According to optB88-vdW, AgLa₂OP₂ in C2/m (remark: doubtful: the gap is so narrow that the bands may be inverted) has an effective mass of electrons of 0.33 m₀. At the DFT (r2SCAN) level, Li₄MgP₂ in P4₂/mnm shows an effective mass of electrons of 0.36 m₀. At the OFR2 level, AgAs₂Ba₂Li in P6̄m2 (remark: doubtful) shows an effective mass of electrons of 0.39 m₀. At the rMGGAC level, Ga₂S₄Se in C2/m shows an effective mass of electrons of 0.42 m₀. According to DFT (r2SCAN), Ba₂GaNbO₆ in Fm3̄m (remark: doubtful) has an effective mass of electrons of 1.72 m₀. According to hybrid DFT (HSE06), Mg2TaN3 in C2/m has an effective mass of electrons of 0.39 m₀. At the MVS level, AlCd₃Ga₂Sb₃Te₃ in Cm shows an effective mass of electrons of 0.12 m₀. At the vdW-DF3-opt1 level, Zn2SiGeN4 in Pc shows an effective mass of electrons of 0.26 m₀. According to BEEF-vdW, Ag₄GeS₈SnZn₂ in P1 has an effective mass of electrons of 0.15 m₀. According to DFT-PBEsol, AgAsAuCs₄P in Cm has an effective mass of electrons of 0.36 m₀. According to DFT (LDA), AlGa₂NP₂ in Cm has an effective mass of electrons of 0.13 m₀. According to DFT-PBEsol, As₅Hg₄P₃ in P1 has an effective mass of electrons of 0.12 m₀. According to DFT (r2SCAN), Ba₂O₅RbTa in Immm (remark: doubtful) has an effective mass of electrons of 1.31 m₀. According to DFT-PBEsol, Ba2CaB2Se4O2 in P-1 has an effective mass of electrons of 0.79 m₀. According to hybrid DFT (HSE06), AsBa₂F₂SbZn₂ in P4mm has an effective mass of electrons of 0.19 m₀. At the DFT (r2SCAN) level, CaAlBiO in P63mc shows an effective mass of electrons of 0.22 m₀. At the hybrid DFT (HSE06) level, As₃Ge₂HgMgP in P1 shows an effective mass of electrons of 0.07 m₀. At the r²SCAN+rVV10 level, GeO₈SiSn₂ in C2/m shows an effective mass of electrons of 0.26 m₀. At the DFT-PBEsol level, GaInN₃Sc in Imm2 shows an effective mass of electrons of 0.16 m₀. According to r²SCAN+D3(BJ), O₄SSb₄Se in Pm has an effective mass of electrons of 0.75 m₀. At the r²SCAN+D3(BJ) level, Ga3SeS2 in P-1 (remark: doubtful) shows an effective mass of electrons of 0.19 m₀. According to DFT (r2SCAN), S₂Se₃TeZn₆ in P1 has an effective mass of electrons of 0.14 m₀. At the hybrid DFT (HSE06) level, SrPb2SnTe4 in P4/mmm shows an effective mass of electrons of 0.14 m₀. At the TPSS level, Al₅Bi₂PSb₂ in Imm2 shows an effective mass of electrons of 0.09 m₀. At the TASK level, LiRuSbZr in F4̄3m shows an effective mass of electrons of 0.50 m₀. According to GLLB-SC, C₅Ge₃Ti₂ in P3m1 (remark: doubtful) has an effective mass of electrons of 1.13 m₀. At the hybrid DFT (HSE06) level, Hg₂Mg₃S₃Te₂ in R3m shows an effective mass of electrons of 0.14 m₀. At the PBEsol+U+D3(BJ)-ATM level, NbO₅V in P4/nmm (remark: doubtful) shows an effective mass of electrons of 1.77 m₀. According to DFT-PBEsol, CsCuF₆Fr₂ in Fm3̄m (remark: doubtful) has an effective mass of electrons of 1.60 m₀. According to mBEEF, CdMgS₄Zn₂ in I4̄ has an effective mass of electrons of 0.23 m₀. According to HSE03+SOC, Br₂Cu₂HgI₂ in P1 has an effective mass of electrons of 0.27 m₀. According to DFT (r2SCAN), BaMgS2O8 in R-3 has an effective mass of electrons of 0.49 m₀.